Simulation summary

extra hydrogen atom in an interstitial position near the boundary between Al₂O₃ (amorphous) and In₂O₃(001) (bixbyite), 7.3 Å from interface 1 on the bixbyite In₂O₃ side, q = +1: bonded to 1 O, q = -1: bonded to 2 In by TASK (remark: one site in one model; one charge is only metastable; its depth differs with its charge; the same calculation in HSE06 missed its lab check) → +1/0 thermodynamic transition level with respect to the VBM of bixbyite In₂O₃ 4.85 eV, +1/-1 thermodynamic transition level with respect to the VBM of bixbyite In₂O₃ 3.25 eV